At the r2SCAN+rVV10 level, Sc2SbTe (P6_3/mmc) shows a crystal density of 5.58 g/cm^3, an energy relative to the most stable decomposition products of -15 meV atom⁻¹, a cohesive energy (E_coh) of 4.72 eV/atom and a Fermi-level density of states of 0.61 per eV per atom.
At the r²SCAN level, scandium platinum boride (ScPt3B) (Cmm2) shows a crystal density of 14.38 g/cm^3, a cohesive energy (E_coh) of 6.35 eV/atom and a Fermi-level density of states of 0.28 per eV per atom.